Computed values

Crystal  Space group  Theory  n(0)  Optical dielectric constant  Real part of the complex refractive index at 589 nm  Long-wavelength birefringence  Birefringence value (Δn) at λ = 589 nm  Energy at which direct absorption first reaches 1 per micrometre [eV]
GdMnCl₆  C2, No. 5  r2SCAN+U+rVV10 shifted to the HSE06 gap  1.94  3.78  1.99  0.125  0.311  1.63